Relaxed structures from a DFT study of Rh(CO)2 adsorbed on Al/Rh-terminated RhAl(110) precovered with 5.9 Al(CH3) per nm²

They can include metastable forms and reference structures, such as a clean host or a free molecule. Learned potentials proposed many of the starting structures, and made any amorphous part.

A slab (Al38C8H18O2Rh33), relaxed in rev-vdW-DF2 with the first 32 atoms held:
99
Lattice="10.3569 0 0 -3.4523 9.7646 0 0 0 25" pbc="T T F"
Rh 0.863 1.221 6
Al 3.452 1.221 6
Rh 6.042 1.221 6
Al 8.631 1.221 6
Al 0 3.662 6
Rh 2.589 3.662 6
Al 5.178 3.662 6
Rh 7.768 3.662 6
Rh -0.863 6.103 6
Al 1.726 6.103 6
Rh 4.315 6.103 6
Al 6.905 6.103 6
Al -1.726 8.544 6
Rh 0.863 8.544 6
Al 3.452 8.544 6
Rh 6.042 8.544 6
Al 0 0 8.114
Rh 2.589 0 8.114
Al 5.178 0 8.114
Rh 7.768 0 8.114
Rh -0.863 2.441 8.114
Al 1.726 2.441 8.114
Rh 4.315 2.441 8.114
Al 6.905 2.441 8.114
Al -1.726 4.882 8.114
Rh 0.863 4.882 8.114
Al 3.452 4.882 8.114
Rh 6.042 4.882 8.114
Rh -2.589 7.324 8.114
Al 0 7.324 8.114
Rh 2.589 7.324 8.114
Al 5.179 7.324 8.114
Rh 0.869 1.215 10.231
Al 3.45 1.223 10.229
Rh 6.062 1.211 10.206
Al 8.642 1.217 10.229
Al 0.011 3.656 10.239
Rh 2.57 3.677 10.222
Al 5.193 3.67 10.216
Rh 7.781 3.657 10.25
Rh -0.842 6.084 10.217
Al 1.715 6.106 10.234
Rh 4.305 6.102 10.237
Al 6.908 6.087 10.223
Al -1.727 8.549 10.228
Al 3.442 8.549 10.219
Rh 6.025 8.548 10.205
Rh 0.858 8.554 10.247
Al 6.92 2.439 12.345
Rh 4.372 2.503 12.272
Al 3.431 4.903 12.331
Al 5.185 7.307 12.288
Rh 7.742 7.259 12.291
Al -0.081 7.356 12.315
Al 6.872 9.649 12.331
Rh 2.626 0.024 12.431
Al 5.165 0.062 12.362
Rh -0.842 2.429 12.402
Al 1.809 2.481 12.351
Al -1.705 4.853 12.364
Rh 2.566 7.346 12.427
Rh 4.286 9.76 12.399
Rh 0.856 4.908 12.471
Rh 6.041 4.882 12.477
Rh 0.923 1.002 14.333
Al 5 3.593 14.331
Al 7.012 6.219 14.338
C 2.822 0.142 14.427
Al 8.674 1.204 14.421
Al 1.512 6.282 14.383
Al 3.606 8.454 14.351
Al 0.235 3.467 14.483
O 0.153 9.726 15.299
H 6.582 1.341 15.96
C 7.62 1.71 16.029
H 7.573 2.809 16.105
C 0.583 0.693 16.165
C 4.501 3.643 16.228
C 1.13 6.822 16.236
C 4.127 8.181 16.235
C 7.217 6.253 16.288
C -0.04 3.864 16.403
H 3.708 4.4 16.375
H 0.038 6.796 16.382
H 1.449 7.856 16.416
H 5.169 8.49 16.415
H 4.089 2.669 16.537
H 4.031 7.122 16.521
H -0.564 4.801 16.625
H 7.701 5.328 16.64
H 7.839 7.105 16.607
H 6.25 6.332 16.805
H -0.594 3.043 16.877
H 0.944 3.91 16.9
H 5.331 3.898 16.902
H 3.491 8.764 16.918
H 8.033 1.339 16.979
H 1.584 6.178 17.003
O 0.441 0.432 17.284

A slab (Al38C8H18O2Rh33), relaxed in rev-vdW-DF2 with the first 32 atoms held:
99
Lattice="10.3569 0 0 -3.4523 9.7646 0 0 0 25" pbc="T T F"
Rh 0.863 1.221 6
Al 3.452 1.221 6
Rh 6.042 1.221 6
Al 8.631 1.221 6
Al 0 3.662 6
Rh 2.589 3.662 6
Al 5.178 3.662 6
Rh 7.768 3.662 6
Rh -0.863 6.103 6
Al 1.726 6.103 6
Rh 4.315 6.103 6
Al 6.905 6.103 6
Al -1.726 8.544 6
Rh 0.863 8.544 6
Al 3.452 8.544 6
Rh 6.042 8.544 6
Al 0 0 8.114
Rh 2.589 0 8.114
Al 5.178 0 8.114
Rh 7.768 0 8.114
Rh -0.863 2.441 8.114
Al 1.726 2.441 8.114
Rh 4.315 2.441 8.114
Al 6.905 2.441 8.114
Al -1.726 4.882 8.114
Rh 0.863 4.882 8.114
Al 3.452 4.882 8.114
Rh 6.042 4.882 8.114
Rh -2.589 7.324 8.114
Al 0 7.324 8.114
Rh 2.589 7.324 8.114
Al 5.179 7.324 8.114
Rh 0.863 1.221 10.227
Al 3.445 1.221 10.238
Rh 6.042 1.221 10.233
Al 8.638 1.22 10.238
Al -0.005 3.671 10.241
Rh 2.596 3.655 10.227
Al 5.166 3.661 10.216
Rh 7.787 3.654 10.222
Rh -0.863 6.103 10.204
Al 1.718 6.105 10.226
Rh 4.315 6.103 10.187
Al 6.913 6.101 10.226
Al -1.721 8.535 10.241
Al 3.465 8.544 10.216
Rh 0.844 8.551 10.222
Rh 6.035 8.551 10.227
Al 6.887 2.456 12.318
Rh 5.97 4.83 12.283
Rh 0.841 4.855 12.306
Rh -2.567 7.351 12.307
Rh 2.66 7.376 12.283
Al 1.743 9.75 12.318
Rh 2.586 0.022 12.427
Rh 7.784 0.005 12.444
Rh 4.299 2.436 12.444
Rh 9.497 2.419 12.427
Al 1.716 2.453 12.351
Al 3.37 4.947 12.359
Al 8.527 4.86 12.434
Al 0.104 7.346 12.433
Al 5.261 7.259 12.359
Al -3.442 9.753 12.351
Al 5.12 3.874 14.32
Al 3.509 8.333 14.32
Al 3.559 1.117 14.37
Al 8.524 1.324 14.37
Al 0.111 3.768 14.425
Rh -0.863 6.103 14.423
Al -1.836 8.438 14.425
C 8.254 5.407 15.67
C 0.378 6.796 15.672
H 0.401 0.223 16.186
H 1.335 2.221 16.18
C 0.847 3.207 16.171
C 4.791 4.156 16.231
C 3.834 8.053 16.232
C -2.573 8.997 16.172
C 3.983 0.841 16.273
C 8.097 1.599 16.273
H 7.1 1.195 16.501
H 4.972 1.263 16.509
H 8.097 2.667 16.535
H 3.744 3.916 16.472
H 1.588 3.96 16.487
H 4.979 5.206 16.497
H 3.64 7.004 16.5
H 7.035 8.249 16.481
H 4.882 8.288 16.473
H 0.55 9.536 16.529
O 7.587 5.152 16.584
O 1.044 7.048 16.588
H 8.811 1.091 16.939
H 3.256 1.331 16.938
H 0.063 3.188 16.945
H 5.436 3.538 16.873
H 3.192 8.676 16.871
H -1.791 9.003 16.948

A slab (Al38C8H18O2Rh33), relaxed in rev-vdW-DF2 with the first 32 atoms held:
99
Lattice="10.3569 0 0 -3.4523 9.7646 0 0 0 25" pbc="T T F"
Rh 0.863 1.221 6
Al 3.452 1.221 6
Rh 6.042 1.221 6
Al 8.631 1.221 6
Al 0 3.662 6
Rh 2.589 3.662 6
Al 5.178 3.662 6
Rh 7.768 3.662 6
Rh -0.863 6.103 6
Al 1.726 6.103 6
Rh 4.315 6.103 6
Al 6.905 6.103 6
Al -1.726 8.544 6
Rh 0.863 8.544 6
Al 3.452 8.544 6
Rh 6.042 8.544 6
Al 0 0 8.114
Rh 2.589 0 8.114
Al 5.178 0 8.114
Rh 7.768 0 8.114
Rh -0.863 2.441 8.114
Al 1.726 2.441 8.114
Rh 4.315 2.441 8.114
Al 6.905 2.441 8.114
Al -1.726 4.882 8.114
Rh 0.863 4.882 8.114
Al 3.452 4.882 8.114
Rh 6.042 4.882 8.114
Rh -2.589 7.324 8.114
Al 0 7.324 8.114
Rh 2.589 7.324 8.114
Al 5.179 7.324 8.114
Rh 0.874 1.214 10.231
Al 3.446 1.218 10.236
Rh 6.059 1.206 10.21
Al 8.638 1.211 10.222
Al 0.011 3.657 10.223
Rh 2.576 3.674 10.212
Al 5.194 3.668 10.221
Rh 7.773 3.658 10.242
Rh -0.842 6.09 10.209
Al 1.716 6.113 10.227
Rh 4.308 6.107 10.239
Al 6.904 6.085 10.217
Al 3.438 8.549 10.226
Al -1.724 8.553 10.232
Rh 6.025 8.553 10.209
Rh 0.851 8.553 10.267
Al 6.922 2.438 12.343
Rh 4.368 2.489 12.275
Al -1.717 4.866 12.339
Al 3.455 4.885 12.301
Al 5.181 7.319 12.294
Rh 7.744 7.262 12.264
Al 5.148 0.061 12.375
Rh -0.851 2.428 12.359
Al 1.811 2.5 12.358
Rh 0.856 4.907 12.414
Al -0.068 7.334 12.371
Rh 2.562 7.339 12.448
Al 6.878 9.664 12.356
Rh 4.288 9.757 12.407
Rh 2.585 0.005 12.472
Rh 6.045 4.886 12.512
Al 5.017 3.541 14.344
Al 6.988 6.307 14.339
Rh 0.942 1.161 14.369
Al 8.716 1.19 14.414
Al 0.047 3.581 14.416
Al 1.781 6.039 14.375
Al 3.557 8.489 14.369
C -0.777 9.708 14.474
O -0.136 9.259 15.363
H 7.307 2.738 15.896
H 8.432 4.335 15.862
C 7.657 1.701 16.015
C -0.835 4.359 16.014
H 6.761 1.076 16.136
C 0.77 1.283 16.24
H -0.559 5.409 16.17
C 7.135 6.805 16.23
C 4.607 3.341 16.251
C 1.997 5.777 16.319
C 3.969 8.312 16.29
H 3.534 3.527 16.409
H 6.634 7.771 16.386
H -2.157 6.957 16.468
H 4.336 7.302 16.513
H 4.802 2.301 16.555
H 3.052 5.826 16.611
H 4.738 9.023 16.622
H 1.604 4.81 16.66
H 5.175 4.004 16.922
H 6.726 6.079 16.948
H 1.463 6.565 16.876
H 3.073 8.483 16.907
H 8.214 1.667 16.964
H -0.639 3.821 16.954
O 0.697 1.335 17.393

A slab (Al38C8H18O2Rh33), relaxed in rev-vdW-DF2 with the first 32 atoms held:
99
Lattice="10.3569 0 0 -3.4523 9.7646 0 0 0 25" pbc="T T F"
Rh 0.863 1.221 6
Al 3.452 1.221 6
Rh 6.042 1.221 6
Al 8.631 1.221 6
Al 0 3.662 6
Rh 2.589 3.662 6
Al 5.178 3.662 6
Rh 7.768 3.662 6
Rh -0.863 6.103 6
Al 1.726 6.103 6
Rh 4.315 6.103 6
Al 6.905 6.103 6
Al -1.726 8.544 6
Rh 0.863 8.544 6
Al 3.452 8.544 6
Rh 6.042 8.544 6
Al 0 0 8.114
Rh 2.589 0 8.114
Al 5.178 0 8.114
Rh 7.768 0 8.114
Rh -0.863 2.441 8.114
Al 1.726 2.441 8.114
Rh 4.315 2.441 8.114
Al 6.905 2.441 8.114
Al -1.726 4.882 8.114
Rh 0.863 4.882 8.114
Al 3.452 4.882 8.114
Rh 6.042 4.882 8.114
Rh -2.589 7.324 8.114
Al 0 7.324 8.114
Rh 2.589 7.324 8.114
Al 5.179 7.324 8.114
Rh 0.835 1.241 10.22
Al 3.453 1.238 10.211
Rh 6.078 1.197 10.205
Al 8.625 1.224 10.232
Al 5.176 3.647 10.228
Al -0.003 3.663 10.238
Rh 2.556 3.691 10.202
Rh 7.784 3.652 10.218
Rh -0.865 6.095 10.238
Al 1.738 6.101 10.231
Rh 4.311 6.105 10.236
Al 6.911 6.096 10.242
Al -1.731 8.547 10.228
Rh 0.885 8.528 10.211
Al 3.454 8.54 10.232
Rh 6.039 8.544 10.224
Rh 4.296 2.434 12.216
Al 10.352 0.008 12.341
Al 5.086 0.053 12.343
Rh 6.073 4.912 12.313
Al 0.002 7.324 12.308
Al 5.181 7.324 12.346
Rh -0.891 9.729 12.289
Al 1.785 2.382 12.378
Al 6.821 2.434 12.389
Rh 9.495 2.436 12.398
Al 3.535 4.832 12.401
Al -1.687 4.928 12.403
Rh 0.913 4.87 12.412
Rh 2.591 7.329 12.443
Rh 7.755 7.347 12.433
Rh 4.31 9.752 12.413
Al -1.596 8.634 14.315
Al 0.11 3.574 14.416
Al 6.777 6.044 14.403
Al 1.726 6.092 14.375
Al 3.246 8.724 14.364
Al 8.63 1.196 14.454
Rh 7.805 3.662 14.498
C 6.213 2.921 15.282
H 1.583 1.888 15.626
O 5.252 2.668 15.872
C 1.285 2.92 15.879
H 2.22 3.498 15.936
H 5.09 7.3 15.944
C 8.577 4.485 16.017
C 5.859 6.522 16.087
C 9.28 0.57 16.218
C 2.765 9.221 16.212
H 0.013 0.673 16.295
C 1.696 6.117 16.344
C -1.307 8.575 16.256
H 1.666 9.252 16.286
H 6.59 0.453 16.479
H 5.346 5.623 16.468
H -0.788 7.645 16.538
H 5.576 9.293 16.452
H -0.691 9.427 16.589
H 2.711 5.905 16.723
H 1.403 7.101 16.731
H 1.021 5.37 16.778
H -2.251 8.602 16.817
H 0.826 2.907 16.878
H 6.536 6.878 16.878
H 8.846 1.204 17.009
H 3.14 8.514 16.965
O -1.495 4.897 17.067
